{"formula": "BeAlRhSe4", "sg": "Imma", "case": "(110)-oriented surface", "xc": "DFT-r2SCAN", "surface energy [J/m2]": 0.58}